First-principles data

At the DFT (r2SCAN) level, S at a vacancy of Al near Al on Cu's site in Al2Cu in I4/mcm shows a displacement of the S atom from the nearest ideal Al lattice site of 1.17 angstrom.